{"formula": "orthorhombic Cu5LaP3", "sg": "Cmcm", "xc": "r²SCAN", "density [g/cm³]": 6.79, "energy above competing phases [meV/atom]": -5, "cohesive energy [eV/atom]": 4.24, "states at Fermi level [per eV per atom]": 0.25}
{"formula": "AgSrTeF", "sg": "P4/nmm", "xc": "r²SCAN", "density [g/cm³]": 6.24, "energy above competing phases [meV/atom]": -20, "cohesive energy [eV/atom]": 4.11}
{"formula": "Na5AlO4", "sg": "C2/c", "xc": "GGA-PBE", "density [g/cm³]": 2.48, "energy above competing phases [meV/atom]": 21, "cohesive energy [eV/atom]": 3.90}
{"formula": "rhombohedral NiLaO3", "xc": "r²SCAN", "density [g/cm³]": 7.24, "cohesive energy [eV/atom]": 5.91, "states at Fermi level [per eV per atom]": 0.12, "measured": "density = 7.219 g/cm³ (rhombohedral)"}
{"formula": "skutterudite NiSb3", "xc": "r²SCAN", "density [g/cm³]": 7.27, "energy above competing phases [meV/atom]": 15, "cohesive energy [eV/atom]": 3.20, "states at Fermi level [per eV per atom]": 0.63}
{"formula": "HfCd", "sg": "P4/mmm", "xc": "r²SCAN", "density [g/cm³]": 11.62, "cohesive energy [eV/atom]": 3.71}
{"formula": "HgAu2Se2", "sg": "C2/m", "xc": "r2SCAN+rVV10", "density [g/cm³]": 10.12, "energy above competing phases [meV/atom]": 26, "cohesive energy [eV/atom]": 2.87, "states at Fermi level [per eV per atom]": 0.01}
{"formula": "hexagonal UPa3Sb5", "sg": "P63/mcm", "xc": "r2SCAN+rVV10", "density [g/cm³]": 10.69, "energy above competing phases [meV/atom]": 7, "cohesive energy [eV/atom]": 5.15, "states at Fermi level [per eV per atom]": 0.68}
{"formula": "hexagonal Mo3W3K2Se6", "sg": "P-6", "xc": "r²SCAN", "density [g/cm³]": 7.01, "energy above competing phases [meV/atom]": -3, "cohesive energy [eV/atom]": 4.86}
{"formula": "AgBI4", "sg": "P-42c", "xc": "r2SCAN+rVV10", "density [g/cm³]": 4.74, "cohesive energy [eV/atom]": 2.63}
{"formula": "orthorhombic ZnLu2BaO5", "sg": "Imm2", "xc": "r²SCAN", "density [g/cm³]": 8.68, "energy above competing phases [meV/atom]": 39, "cohesive energy [eV/atom]": 6.04}
{"formula": "tetragonal VNbO4", "sg": "I41md", "xc": "r²SCAN", "density [g/cm³]": 5.22, "energy above competing phases [meV/atom]": -28, "cohesive energy [eV/atom]": 6.56}
{"formula": "trigonal CrBaKF6", "sg": "P3m1", "xc": "r2SCAN+U", "density [g/cm³]": 4.48}
{"formula": "tetragonal AcLuCl6", "sg": "P42/m", "xc": "r2SCAN+rVV10", "density [g/cm³]": 4.22, "energy above competing phases [meV/atom]": 57, "cohesive energy [eV/atom]": 4.77}
{"formula": "pyrite-type MgSe2", "sg": "Pa-3", "xc": "r²SCAN", "density [g/cm³]": 4.46, "energy above competing phases [meV/atom]": -12, "cohesive energy [eV/atom]": 3.25}
{"formula": "orthorhombic IrUGe", "sg": "Pnma", "xc": "GGA-PBE", "density [g/cm³]": 14.82, "energy above competing phases [meV/atom]": -57, "cohesive energy [eV/atom]": 6.36, "states at Fermi level [per eV per atom]": 1.18}